Q: What does r2SCAN+U give for perovskite KNiF3?
A: The phonon free energy at 50 K is 44 meV atom⁻¹, the phonon free energy at 100 K is 41 meV atom⁻¹, the phonon free energy at 200 K is 28 meV atom⁻¹, the phonon free energy at 298 K is 5 meV atom⁻¹, the phonon free energy at 600 K is -106 meV atom⁻¹ and the phonon free energy at 1000 K is -312 meV atom⁻¹.

Task: estimate the r²SCAN result for BaBPO5 [P3121] (at 300 K).
Answer: κ-weighted median phonon group velocity for transport along the most conductive direction 2.6 km/s and median τ_ph (heat carriers, highest-κ direction) 1.5 ps

Q: What does HSE give for SrSc2F8 [C2/m]?
A: The ε_∞ is 2.50, the index of refraction is 1.58, the birefringence Δn is 0.034, the reflectance R (hν < E_g) is 0.051 and the electronic polarizability is 10.1 Å³ per formula unit.

Task: estimate the r²SCAN result for wurtzite Ge0.5Si0.5.
Answer: second-order elastic constant C11 180 GPa, second-order elastic constant C12 44.5 GPa, second-order elastic constant C13 26.5 GPa, second-order elastic constant C33 205 GPa and second-order elastic constant C44 50.9 GPa